Simulation summary

According to VASP (PBEsol with hybrid band edges), Ga-doped Ge with a doping level of 10^17.3 cm⁻³ and a growth temperature of 800 °C (remark: an upper limit) has a common logarithm of the compensating charge per cubic centimetre of 12.
At the HSE (25% exact exchange in Si, 33% in Ge) defect energies with mass action level, Si, doped with 10^18 cm⁻³ Ga, grown at 900 °C (remark: an upper limit) shows a common logarithm of the compensating charge per cubic centimetre of 12.
At the DFT code (r2SCAN) level, 10^18 cm⁻³ N-doped Cu2O from growth at 750 °C and anion share 0.8 shows a common logarithm of the compensating charge per cubic centimetre of 15.15.
According to our DFT code (r2SCAN), WSe2, doped with 10^20.55 cm⁻³ Nb, grown at 1100 °C with anion share 0.52 (remark: an upper limit) has a common logarithm of the compensating charge per cubic centimetre of 12.
At the VASP (PBEsol with hybrid band edges) level, diamond (C) doped with boron to 10^19.3 cm⁻³ at a growth temperature of 1700 °C (remark: an upper limit) shows a common logarithm of the compensating charge per cubic centimetre of 12.
At the HSE (33% exact exchange) defect energies in mass action level, 10^15.1 cm⁻³ Li-doped CuI from growth at 200 °C and anion share 1 (remark: an upper limit) shows a common logarithm of the compensating charge per cubic centimetre of 12.
According to our DFT code (r2SCAN), Si, doped with 10^16 cm⁻³ In, grown at 1200 °C (remark: an upper limit) has a common logarithm of the compensating charge per cubic centimetre of 12.
According to VASP (PBEsol with hybrid band edges), WSe2 with 20% WS2, doped with 10^20.7 cm⁻³ Nb, grown at 1100 °C with anion share 0.65 (remark: an upper limit) has a common logarithm of the compensating charge per cubic centimetre of 12.
At the DFT code (r2SCAN) level, 10^17 cm⁻³ Tl-doped SnSe from growth at 360 °C and anion share 1 (remark: an upper limit) shows a common logarithm of the compensating charge per cubic centimetre of 12.
At the DFT code (r2SCAN) level, CuGaO2:Mg ([Mg] = 10^18.5 cm⁻³, growth temperature 600 °C, anion share 1, Cu share 0.5) shows a common logarithm of the compensating charge per cubic centimetre of 12.41 and a solute supersaturation Δμ of -0.715 eV.
At the VASP (PBEsol) level, 10^20.67 cm⁻³ Nb-doped MoS2 from growth at 1100 °C and anion share 0.95 (remark: an upper limit) shows a common logarithm of the compensating charge per cubic centimetre of 12.
According to our DFT code (r2SCAN), 10^19.3 cm⁻³ Nb-doped MoSe2 from growth at 1100 °C and anion share 0.75 (remark: an upper limit) has a common logarithm of the compensating charge per cubic centimetre of 12.
At the HSE06 defect energies with mass action level, WS2, doped with 10^20.6 cm⁻³ Ta, grown at 1000 °C with anion share 0.8 and 10^−3.5 bar of hydrogen, annealed at 425 °C (remark: hydrogen from H2 or its compound with the anion, whichever gives it the lower chemical potential; an upper limit) shows a common logarithm of the compensating charge per cubic centimetre of 12.
At the DFT code (r2SCAN) level, CdTe, doped with 10^18 cm⁻³ Cu and 10^19 cm⁻³ S, grown at 400 °C with anion share 1 (remark: an upper limit) shows a common logarithm of the compensating charge per cubic centimetre of 12.
According to VASP (PBEsol with hybrid band edges), B-doped Si with a doping level of 10^19.4 cm⁻³ and a growth temperature of 1000 °C (remark: an upper limit) has a common logarithm of the compensating charge per cubic centimetre of 12.
According to VASP (PBEsol), 4H-SiC, doped with 10^18.05 cm⁻³ Ga, grown at 1400 °C with anion share 1 (remark: an upper limit) has a common logarithm of the compensating charge per cubic centimetre of 12.